Simulation summary

| compound | space group | case | method | remark | result |
|---|---|---|---|---|---|
| an N dangling bond (backed by two Ga and one Al) near the interface of Si3N4 on the polar faces of Al0.25Ga0.75N | - | 0.9 Å into the Al0.25Ga0.75N from interface 2, the N face, (000-1), of Al0.25Ga0.75N against Si3N4, total charge 0, reaction: N-H + H′2 → N-H′ + HH′ | r2SCAN+rVV10 + transition-state theory with a kT/h prefactor | one path at one site in one model; not checked against measurements | log10 of the zero-point-corrected forward rate per second (at 125 °C) -12.5; log10 of the zero-point-corrected forward rate per second (at 400 °C) -1.9; log10 of the zero-point-corrected reverse rate per second (at 125 °C) -12.5; log10 of the zero-point-corrected reverse rate per second (at 400 °C) -1.9 |
| adsorbed CH3OH on Mo(110) with preadsorbed (CH3)3CN at 2.9 per nm² | - | 1.75 nm² cell | RPBE//rev-vdW-DF2 | the same calculation in rev-vdW-DF2 missed its lab check on clean surfaces; the clean surface's cell may differ in width | change in adsorption energy from the clean surface (positive if weaker) 0.75 eV |
| unsupported 6-cation-layer slab model of the rutile (P42/mnm) SnO2 (110) surface | - | 2×1 cell, bare, doped with 2 Al for Sn and 1 O vacancy per 43 Å² cell, dopants in the outermost cation layer | one-shot HSE06 on r2SCAN+rVV10 orbitals and geometries | not checked against measurements | solution energy (taking up corundum and giving off rutile SnO2) 0.740 eV per Al |
| cubic CdTe | - | interstitial aluminum atom | DD-RSH-CAM | a lower state may be missing; this method missed its lab check | highest stable charge 3 e; lowest stable charge 0.00 e |
| gaseous InMe2Cl | - | name: chlorodimethylindium | binary-encounter-Bethe (BEB) theory on G0W0 levels//ωB97X-D3(BJ) | not checked against measurements | electron-impact ionization rate coefficient (Maxwellian electrons, kT = 2 eV) 3.8e-16 m³/s; electron-impact ionization rate coefficient (Maxwellian electrons, kT = 3 eV) 3.2e-15 m³/s; electron-impact ionization rate coefficient (Maxwellian electrons, kT = 5 eV) 2.1e-14 m³/s; electron-impact ionization rate coefficient (Maxwellian electrons, kT = 10 eV) 1e-13 m³/s |
| hydroxylated wz-ZnO(0001) with 5.6 bridging OH per nm² | - | etch step *Zn + *OH + HF(g) + HF(g) → *Zn-F + HF(g) + H2O(g) (HF turning OH into H2O, with a second HF as the proton's relay), 1.08 nm² cell | r2SCAN+rVV10 | the polar slab has an unscreened field; the saddle covers only a later part of the step | Zn-F distance at the transition state (a bond that the reaction forms) 2.46 Å; F-H distance at the transition state (a bond that the reaction forms) 1.04 Å; O-H distance at the transition state (a bond that the reaction forms) 0.98 Å; F-H distance at the transition state (a bond that the reaction breaks, shorter of two) 1.28 Å; F-H distance at the transition state (a bond that the reaction breaks, longer of two) 1.79 Å; O-Zn distance at the transition state (a bond that the reaction breaks, shortest of 3) 2.07 Å |
| ordered Hf0.5Zr0.5O2 | Pc, monoclinic | nitrogen–scandium complex (N(O)–Sc(Hf)), polar orthorhombic phase, Hf and Zr in alternate (001) planes, charge +1, spin 1/2, on the O site with 2 Hf and 1 Zr at a mean 2.11 Å, about C1 symmetry, nucleus: Zr with 7 O at 2.04 to 2.44 Å, 3.25 Å from the atom with the most spin | HSE06 | the isotropic part lacks core polarization | axial ⁹¹Zr hyperfine coupling b (A∥ = a + 2b) -2.07 MHz |
| IrAl | Pm-3m, cubic | interstitial bromine atom, under 1 bar each of HBr and H2, if no compound forms | r2SCAN+rVV10 on rescaled r2SCAN geometries | not checked against measurements; the real crystal is probably full of vacancies, unlike this ideal one; the small cell strains the interstitial, raising its energy | log10 of the solubility in Br atoms per host atom (100 °C) -161.0; log10 of the solubility in Br atoms per host atom (400 °C) -91.3; log10 of the solubility in Br atoms per host atom (800 °C) -58.9 |